Calculated properties

Formula	Symmetry	Theory	Remark	Magnetic moment [μB/atom]
Li24FeNb7O28	P1	r2SCAN meta-GGA	the magnetic order is undecided	0.0
La3Ni4P4O2	I4/mmm	DFT (PBEsol)	-	0.0
OsPtSb6	C2/m	r2SCAN+rVV10	-	0.0
Ag8Hg4FeGe3O16	C2	r2SCAN meta-GGA	the magnetic order is undecided	0.1
Ti15MnSi16	Cm	DFT-LDA	the magnetic order is undecided	0.0
Ti2Zn3Al3	Pmmm	r2SCAN meta-GGA	-	0.0
Sr8Y3Cu8BeNb4O32	P1	r2SCAN+U	the magnetic order is undecided	0.0
YSb3Se6	R3m	r2SCAN meta-GGA	-	0.0
MgNb4O10	P1	r2SCAN meta-GGA	-	0.0
Ca15Bi32SnO64	C2/m	r2SCAN+rVV10	-	0.0
MnP-type cobalt monophosphide	-	DFT (PBEsol)	-	0.0
PdO2	P-3m1	r2SCAN meta-GGA	-	0.0
Ba2HfTiO6	P4mm	HSE06 hybrid DFT	-	0.0
Y3Au4Ga7	C2/m	r2SCAN meta-GGA	-	0.0
FeNbSe3	P21/m	r2SCAN+rVV10	-	0.0
Mg3ZnSe4	P-43m	HSE06 hybrid DFT	-	0.0